{"formula": "zinc-blende CdTe", "sg": "F-43m", "case": "interstitial Zn", "xc": "r2SCAN+rVV10 with HSE06 band edges", "remark": "a lower state may be missing", "zero-phonon line for hole capture in charge state 0 [eV]": 1.16, "structural relaxation energy after a defect of charge 0 captures a hole [eV]": 0.39, "full width at half maximum of the emission band at 300 K for hole capture at charge 0 [eV]": 0.34}
{"formula": "SiHCH₃ on the Mo/Si-terminated (110) surface of tetragonal MoSi₂", "xc": "rev-vdW-DF2", "shortest adsorbate-surface Si-Si bond length [Å]": 2.28, "closest Si(ads)–Mo(surf) contact [Å]": 2.62, "closest H(ads)–Mo(surf) contact [Å]": 1.83, "C-H bond length of the adsorbed species [Å]": 1.10, "C-Si bond length of the adsorbed species [Å]": 1.88, "Si-H bond length of the adsorbed species [Å]": 1.81}
{"formula": "cubic MgO", "sg": "Fm3̄m, No. 225", "case": "Hf_Mg, spin-polarized, total moment 1 μB at charge state +1 and 2 μB at charge state 0", "xc": "hybrid DFT (HSE06)", "remark": "from an extrapolated curve; such barriers missed their lab check, and real ones can be far lower", "ΔEb for electron capture, q = +1 (classical, from potential energy curves along the configuration coordinate) [eV]": 0.23, "electron capture barrier from Marcus theory (initial charge state +1) [eV]": 0.23}
{"formula": "unmodified silver (111)", "case": "ordered monolayer of the phosphonic acid C10H6F17O3P (R-PO(OH)2 → RPO3* + H2, R = 1H,1H,2H,2H-perfluorodecyl), coverage 2.78 molecules nm⁻², 1 per surface cell", "xc": "r2SCAN+rVV10 on rev-vdW-DF2 geometries", "remark": "not checked against measurements", "ΔE_rxn per molecule (vs uncoated surface + gas, negative if favourable) [eV]": -1.05, "bare-substrate work function [eV]": 4.53}
{"formula": "amorphous In-Ga-Zn oxide (In:Ga:Zn = 2:1:3)", "case": "In atom (bonded to 5 O; to 6 O without the defect; 2.30 Å from the defect) at an O vacancy (charge 0; the missing O was bonded to 2 In and 2 Zn; nearest metals In at 1.6 Å, Zn at 1.8 Å, In at 2.3 Å, Zn at 2.5 Å and Zn at 3.4 Å)", "xc": "DFT (r2SCAN)", "remark": "not checked against measurements; a learned potential made the glass; with the core hole its sign may differ", "In 1s BE shift (initial state only) vs. mean In BE of the defect-free film [eV]": 0.37, "initial-state contribution to the In 1s binding energy shift, referenced to the same atom with no defect present [eV]": 0.40}
{"formula": "V on Si's site near the interface of nitrided SiO2 on the polar faces of 4H-SiC", "case": "3.1 Å from interface 1 into the 4H-SiC, Si-face (0001) 4H-SiC in contact with nitrided SiO₂", "xc": "TASK", "remark": "one site in one model; shallow levels aren't counted", "most stable defect charge state at the valence-band edge of 4H-SiC [e]": 1, "q(EF = EC), 4H-SiC [e]": -1}
{"formula": "aqueous oxidation of an edge SiH₂-Si linkage in an H-terminated 10-atom Si cluster that represents the (100) surface, by H₂O₂ in the presence of the F⁻ ion", "case": "3 more explicit waters, c(etchant) = 1 mol/L, etchant preassembled, oxidation in multiple steps", "xc": "PBE0-D3(BJ)/SMD//B3LYP-D4", "remark": "this method missed its lab check; the change with temperature is unreliable", "log10 of the Eyring rate constant per bond (s⁻¹) at 80 °C and 1 M preassociated etchant": -2.3}
{"formula": "InGaZnO₄ in a low-density amorphous state at 4.75 g/cm³", "case": "hydroxyl's O at interstitial H (charge +1)", "xc": "r2SCAN with half a core hole", "remark": "such values missed their lab check; a learned potential made the glass; some sites aren't minima in HSE06; some sites include a lasting rearrangement of the glass", "chemical shift of the O K-edge NEXAFS onset from the same atom's defect-free value, mean across the 3 sites with 2 In and 1 Ga in the first coordination shell [eV]": 1.92, "shift of the O K-edge absorption onset relative to the same atom without the defect, mean over the 3 sites bonded to 3 In [eV]": 2.30, "chemical shift of the O K-edge NEXAFS onset from the same atom's defect-free value, mean across the 3 sites with 1 In and 1 Ga in the first coordination shell [eV]": 2.22, "ΔE_onset(O K-edge), defect minus pristine at the same atom, mean of 4 sites bonded to 1 In, 1 Ga and 1 Zn [eV]": 2.33, "chemical shift of the O K-edge NEXAFS onset from the same atom's defect-free value, mean across the 7 sites with 1 In and 2 Zn in the first coordination shell [eV]": 2.19}
{"formula": "wurtzite GaN", "case": "V_Ga-Mg_Ga associate, spin-polarized, total moment 2 μB at charge state -2 and 1 μB at charge state -3", "xc": "HISS", "remark": "the pair isn't bound at some charges; such values missed their lab check", "vertical emission energy for radiative electron capture at charge state -2 [eV]": 0.68, "E_abs for electron photoemission to the conduction band from q = -3 (vertical) [eV]": 2.14, "vertical emission energy for radiative hole capture at charge state -3 [eV]": 1.92, "E_opt (vertical), hole photoionization to the valence band from charge -2 [eV]": 3.38}
{"formula": "amorphous Ga-Zn-O with Ga:Zn = 2:1", "case": "Ga atom (bonded to 4 O; 3.73 Å from the defect) (the higher in coupling of 2 such) at an O vacancy holding one H (charge -1; as H on metal; the missing O was bonded to 3 Ga; nearest metals Ga at 1.6 Å, Ga at 1.7 Å, Ga at 2.2 Å, Zn at 3.3 Å and Ga at 3.5 Å)", "xc": "HSE06 on r2SCAN geometries", "remark": "such values missed their lab check; a learned potential made the glass; metals trap two of the electrons", "C_Q (e²qQ/h) of ⁷¹Ga [MHz]": 27.5}
{"formula": "hydroxylated α-cristobalite SiO₂(101) (single silanols, 4.9 OH/nm²)", "case": "reaction O-Y(C5H5)2* + H2O → O-Y(C5H5)(OH)* + CpH (co-reactant's ligand exchange; following O-H* + YCp3 → O-Y(C5H5)2* + CpH; the grafted Y is bonded to one O and one OH of the surface), cell area 1.63 nm²", "xc": "HSE06-D3(BJ)//r2SCAN+rVV10", "remark": "not checked against measurements; includes a rearrangement of the surface", "reactant adsorption energy (negative if bound) [eV]": -1.03}
{"formula": "Ir(111) with one fcc-bound O atom per four top-layer Ir atoms (2×2 periodicity)", "case": "Cl atom (bonded to Al) of intact adsorbed AlMeCl2, adsorbate coverage of 0.98 per nm²", "xc": "r2SCAN ΔSCF on r2SCAN+rVV10 geometries", "remark": "not checked against measurements; at best metastable, as a reacted form is lower", "core-level Cl 2p3/2 binding-energy shift (relative to Cl bonded to Al in gaseous AlMeCl2, after adding the adsorbate-free surface's work function) [eV]": -2.19, "initial-state part of the Cl 2p3/2 shift (relative to Cl bonded to Al in gaseous AlMeCl2, after adding the adsorbate-free surface's work function) [eV]": -0.29, "final-state (screening) part of the Cl 2p3/2 shift (relative to Cl bonded to Al in gaseous AlMeCl2, after adding the adsorbate-free surface's work function) [eV]": -1.90}